trigonal MgLaCuP2 [P3m1] by r2SCAN => elastic stiffness constant C13 52.51 GPa, elastic stiffness constant C33 132.1 GPa, elastic stiffness constant C44 43.35 GPa, polycrystalline Poisson's ratio ν (Hill average) 0.260, v_L (polycrystal) 5.561 km s⁻¹, S-wave velocity of the polycrystalline material 3.166 km s⁻¹
Zr4S7Te [R3m] by HSE06 => elastic stiffness constant C13 21.94 GPa, elastic stiffness constant C33 93.15 GPa, elastic stiffness constant C44 27.99 GPa, polycrystalline Poisson's ratio ν (Hill average) 0.230, v_L (polycrystal) 4.443 km s⁻¹, S-wave velocity of the polycrystalline material 2.632 km s⁻¹